## rhombohedral Ag₂SnCdCl₆ in R3, #146
HSE results
frequency of the lowest Γ-point optical mode (negative values denote imaginary frequencies): 30.08 cm⁻¹

## rhombohedral Ga₂Sc₃N₅ in R3m, #160
r²SCAN results
frequency of the lowest Γ-point optical mode (negative values denote imaginary frequencies): 57.69 cm⁻¹
⟨ε_∞⟩: 6.152
long-wavelength index of refraction (isotropic average): 2.480
birefringence (n_e − n_o): -0.066

## orthorhombic Rh₂Ni₂Mg₃In in Fmmm, #69, (100) plane strained biaxially by +1.5%
GGA-PBEsol results
frequency of the lowest Γ-point optical mode (negative values denote imaginary frequencies): 66.54 cm⁻¹

## tetragonal CdInAlTe₄ in I4̄, #82, lattice fixed to that of ZnInAlTe₄
HISS+SOC results
frequency of the lowest Γ-point optical mode (negative values denote imaginary frequencies): 53.31 cm⁻¹

## tetragonal ZrRh₂Li in P4/mmm, #123
SOGGA11 results
frequency of the lowest Γ-point optical mode (negative values denote imaginary frequencies): 109.4 cm⁻¹

## MnCo2Ge in Fm-3m, at 10 GPa
GGA-PBEsol results
frequency of the lowest Γ-point optical mode (negative values denote imaginary frequencies): 242.6 cm⁻¹

## NiV2O6 in C2/m
MACE-MPA-0 (machine-learned potential) results
frequency of the lowest Γ-point optical mode (negative values denote imaginary frequencies): 106.4 cm⁻¹

## In2Al2P3Bi in Amm2
PET-OMat-S (machine-learned potential) results
frequency of the lowest Γ-point optical mode (negative values denote imaginary frequencies): 37.11 cm⁻¹
isotropic average of the lattice thermal conductivity tensor at 300 K: 8.112 W m-1 K-1
κ_l,avg (300 K, no isotope scattering): 8.118 W m-1 K-1